Calculated properties

Within HISS, a (100)-oriented orthorhombic Mg$_2$CdZn$_2$Se$_5$ surface (Imm2, No. 44) (film thickness 8.2 Å) (remark: doubtful: it includes the strain energy of another functional's geometry) is found to have a surface formation energy of 0.43 J/m².
Within MACE-MPA-0 (machine-learned potential), a (100)-oriented tetragonal Pd$_4$Au$_5$ surface (I4/mmm, No. 139) (film thickness 8.5 Å) is found to have a surface formation energy of 1.35 J/m².
Within DFT-PBEsol, a (100)-oriented orthorhombic GaAl$_2$As$_3$ surface (Cmc2$_1$, No. 36) (film thickness 12.0 Å) is found to have a surface formation energy of 0.74 J/m².
a (100)-oriented monoclinic Nb$_2$Ti$_3$C$_5$ surface (C2/m, No. 12) (film thickness 13.3 Å) was studied in PET-OMAD-S (machine-learned potential), where its surface formation energy equals 3.94 J/m².